Simulation summary

r2SCAN meta-GGA run on GdCuMg14Se16 in Fmm2 finished: atomic volume = 21 Å^3/atom